First-principles data

Co6PtNi2Al3 in P-1, Fe substituting for Ni, 1 in 4
functional: r²SCAN
DOS within ~0.4 eV of EF: 0.737 states/eV per atom
spin polarization near EF: -56.75 %
total magnetization of the cell: 24.62 Bohr magnetons
max. atomic spin moment ms: 2.958 Bohr magnetons

cubic Ta₃Fe in Pm3̄n, neutral antisite tantalum on the iron sublattice (TaFe), 32-atom simulation cell
functional: HSE
DOS within ~0.4 eV of EF: 0.549 states/eV per atom

trigonal IrSn in P3̄m1
functional: MS-B86bl
DOS within ~0.4 eV of EF: 0.426 states/eV per atom

monoclinic Ba₄PoI₄ in C2/m, sulfur on the iodine site (SI) (5-fold site), 1-in-12 replacement
functional: WC
DOS within ~0.4 eV of EF: 0.511 states/eV per atom